HfAgSn2 in P4/mmm, No. 123
functional: PET-OMAD-S (machine-learned potential)
remark: without LO-TO splitting
highest-frequency Γ mode without LO–TO splitting: 165 cm-1

BaCaCdTe3 in Cmcm, No. 63
functional: GGA-PBEsol
heat of formation: -1.3 eV/atom